We ran r²SCAN on CuAsSe2 in No. 33 and found that its average QTAIM atomic volume of Cu is 14.7 Å3, its average QTAIM atomic volume of As is 23.6 Å3 and its average QTAIM atomic volume of Se is 28.3 Å3. We ran r2SCAN+rVV10 on Sb2F13 in No. 2 and found that its average QTAIM atomic volume of Sb is 8.3 Å3 and its average QTAIM atomic volume of F is 14.4 Å3. When Sr2P7Cl in C2/c is calculated with r2SCAN+rVV10, the average QTAIM atomic volume of Sr is 19.6 Å3, the average QTAIM atomic volume of P is 24.4 Å3 and the average QTAIM atomic volume of Cl is 31.9 Å3. We ran r²SCAN on Rb2ZrMo3O12 in No. 15 and found that its average QTAIM atomic volume of Rb is 27.2 Å3, its average QTAIM atomic volume of Zr is 10.1 Å3, its average QTAIM atomic volume of Mo is 11.0 Å3 and its average QTAIM atomic volume of O is 18.2 Å3. We ran r²SCAN on CaPt2Sn in P63/mmc and found that its average QTAIM atomic volume of Ca is 12.5 Å3, its average QTAIM atomic volume of Pt is 24.4 Å3 and its average QTAIM atomic volume of Sn is 20.0 Å3. When Ba6P2N in No. 14 is calculated with r2SCAN+rVV10, the average QTAIM atomic volume of Ba is 35.2 Å3, the average QTAIM atomic volume of P is 41.8 Å3 and the average QTAIM atomic volume of N is 19.1 Å3. We ran r²SCAN on SrPd3In2 in P63/mmc and found that its average QTAIM atomic volume of Sr is 19.1 Å3, its average QTAIM atomic volume of Pd is 22.6 Å3 and its average QTAIM atomic volume of In is 20.2 Å3. We ran r²SCAN on Ti3Ta3Pt2 in R32 and found that its average QTAIM atomic volume of Ti is 10.4 Å3, its average QTAIM atomic volume of Ta is 17.0 Å3 and its average QTAIM atomic volume of Pt is 24.8 Å3. We ran r²SCAN on Mg3TiZn8 in No. 156 and found that its average QTAIM atomic volume of Mg is 6.5 Å3, its average QTAIM atomic volume of Ti is 13.9 Å3 and its average QTAIM atomic volume of Zn is 19.4 Å3. We ran r²SCAN on Na10SrSn12 in No. 217 and found that its average QTAIM atomic volume of Na is 11.8 Å3, its average QTAIM atomic volume of Sr is 19.6 Å3 and its average QTAIM atomic volume of Sn is 48.0 Å3. When RbTl(CO3)2 in No. 15 is calculated with r²SCAN, the average QTAIM atomic volume of Rb is 24.4 Å3, the average QTAIM atomic volume of Tl is 15.9 Å3, the average QTAIM atomic volume of C is 3.3 Å3 and the average QTAIM atomic volume of O is 15.3 Å3. We ran r²SCAN on Mg6AgGa3 in No. 11 and found that its average QTAIM atomic volume of Mg is 7.6 Å3, its average QTAIM atomic volume of Ag is 35.8 Å3 and its average QTAIM atomic volume of Ga is 36.3 Å3. When Eu3(BO3)2 in C2/c is calculated with r²SCAN, the average QTAIM atomic volume of Eu is 18.4 Å3, the average QTAIM atomic volume of B is 1.6 Å3 and the average QTAIM atomic volume of O is 14.9 Å3. We ran r2SCAN+U+rVV10 on KFeH4P4O14 in P-1 and found that its average QTAIM atomic volume of K is 19.9 Å3, its average QTAIM atomic volume of Fe is 7.3 Å3, its average QTAIM atomic volume of H is 1.2 Å3, its average QTAIM atomic volume of P is 2.8 Å3 and its average QTAIM atomic volume of O is 15.9 Å3. We ran r²SCAN on Zr2CoSi in No. 11 and found that its average QTAIM atomic volume of Zr is 14.9 Å3, its average QTAIM atomic volume of Co is 18.5 Å3 and its average QTAIM atomic volume of Si is 21.1 Å3. When LaAg4Ga in F-43m is calculated with r²SCAN, the average QTAIM atomic volume of La is 21.9 Å3, the average QTAIM atomic volume of Ag is 19.5 Å3 and the average QTAIM atomic volume of Ga is 23.3 Å3. We ran r²SCAN on La3HfN4 in No. 31 and found that its average QTAIM atomic volume of La is 23.3 Å3, its average QTAIM atomic volume of Hf is 13.6 Å3 and its average QTAIM atomic volume of N is 18.7 Å3. When barium titanium sulfide (BaTiS3) in No. 62 is calculated with r²SCAN, the average QTAIM atomic volume of Ba is 25.2 Å3, the average QTAIM atomic volume of Ti is 8.9 Å3 and the average QTAIM atomic volume of S is 25.9 Å3. When Mg3MnTa3N8 in No. 166 is calculated with r²SCAN, the average QTAIM atomic volume of Mg is 4.7 Å3, the average QTAIM atomic volume of Mn is 7.3 Å3, the average QTAIM atomic volume of Ta is 9.8 Å3 and the average QTAIM atomic volume of N is 13.8 Å3. When Bi2B8O15 in P21 is calculated with r²SCAN, the average QTAIM atomic volume of Bi is 20.6 Å3, the average QTAIM atomic volume of B is 1.5 Å3 and the average QTAIM atomic volume of O is 15.8 Å3. We ran r²SCAN on BaPtSn2 in No. 63 and found that its average QTAIM atomic volume of Ba is 28.4 Å3, its average QTAIM atomic volume of Pt is 26.8 Å3 and its average QTAIM atomic volume of Sn is 27.5 Å3. When Y2GaSe in Cmcm is calculated with r²SCAN, the average QTAIM atomic volume of Y is 17.1 Å3, the average QTAIM atomic volume of Ga is 29.2 Å3 and the average QTAIM atomic volume of Se is 32.2 Å3. We ran r2SCAN+U on Ba2PaWO6 in No. 225 and found that its average QTAIM atomic volume of Ba is 23.4 Å3, its average QTAIM atomic volume of Pa is 15.0 Å3, its average QTAIM atomic volume of W is 12.6 Å3 and its average QTAIM atomic volume of O is 13.8 Å3. We ran r2SCAN+rVV10 on Rb4Ce3SbSe8 in No. 166 and found that its average QTAIM atomic volume of Rb is 28.9 Å3, its average QTAIM atomic volume of Ce is 21.6 Å3, its average QTAIM atomic volume of Sb is 23.2 Å3 and its average QTAIM atomic volume of Se is 39.2 Å3.